crystal  symmetry  functional  shear modulus G [GPa]  Young's modulus (Y) [GPa]
Ca3LaH9  Cm  r²SCAN  35  85